[HSE06 on r2SCAN geometries] InGaZnO4 in the amorphous phase, O atom (bonded to 1 In and 2 Ga; 3.48 Å from the defect) at interstitial H (charge -1; as a hydroxyl; nearest metals Ga at 2.5 Å, Ga at 2.7 Å, In at 2.8 Å, Ga at 3.2 Å and Zn at 3.2 Å) (remark: such values missed their lab check; a learned potential made the glass; it may ionize in a larger cell; metals trap two of the electrons, and in HSE06 such forms are almost never as stable as charge +1; includes a lasting rearrangement of the glass): quadrupole coupling C_Q of ¹⁷O = 5.28 MHz
[DFT-r2SCAN] amorphous indium gallium zinc oxide with an atomic ratio of In:Ga:Zn = 2:1:2, O atom (bonded to 1 Ga and 3 Zn; 3.31 Å from the defect) at an O vacancy (charge +2; the missing O was bonded to 2 In and 1 Zn; nearest metals In at 2.1 Å, In at 2.4 Å, Zn at 2.7 Å, Ga at 3.1 Å and Zn at 3.4 Å) (remark: such values missed their lab check; a learned potential made the glass): quadrupole coupling C_Q of ¹⁷O = -1.35 MHz, field-gradient asymmetry η = 0.89
[HSE06 on r2SCAN geometries] amorphous In-Ga-O with In:Ga = 1:1, O atom (bonded to 3 In and 1 Ga; 3.34 Å from the defect) at interstitial H (charge +1; as a hydroxyl; nearest metals Ga at 2.5 Å, Ga at 2.6 Å, In at 2.7 Å, In at 3.0 Å and In at 3.0 Å) (remark: such values missed their lab check; a learned potential made the glass): quadrupole coupling C_Q of ¹⁷O = 2.70 MHz